{"compound": "LiVN2", "space_group": "I-42d", "method": "DFT-r2SCAN", "E_f [eV/atom]": -1.00}
{"compound": "PtZn2Ge", "space_group": "P63/mmc", "method": "DFT-HSE06", "calculated band-gap energy [eV]": 0.00}
{"compound": "orthorhombic Mn2Si2O7", "space_group": "Cmcm", "method": "r2SCAN+U", "E_f [eV/atom]": -2.53}
{"compound": "EuI2", "space_group": "Pbca", "method": "DFT-HSE06", "calculated direct band gap [eV]": 3.53, "calculated SOC-corrected band gap [eV]": 3.24}
{"compound": "trigonal CmCu2P2", "space_group": "P-3m1", "method": "DFT-r2SCAN", "local magnetic moment on Cm [μ_B]": 6.66, "site-resolved magnetic moment (Cu) [μ_B]": -0.05, "site-resolved magnetic moment (P) [μ_B]": -0.08}
{"compound": "orthorhombic MnCr2MoO8", "space_group": "Cmmm", "method": "DFT-HSE06", "maximum absolute site-projected moment within Mn spheres [μ_B]": 2.75, "maximum absolute site-projected moment within Cr spheres [μ_B]": 2.34, "maximum absolute site-projected moment within Mo spheres [μ_B]": 0.12}
{"compound": "cubic Cu6VWSe8", "space_group": "F-43m", "method": "DFT-r2SCAN", "volume magnetization μ0M [T]": 0.033}
{"compound": "monoclinic Ta3Mo8", "space_group": "C2/m", "method": "DFT-r2SCAN", "occupation n_5d per Ta atom": 3.9, "Ta 5d-band center vs. EF (occupied states) [eV]": -2.47, "occupation n_4d per Mo atom": 5.2, "Mo 4d-band center vs. EF (occupied states) [eV]": -2.55}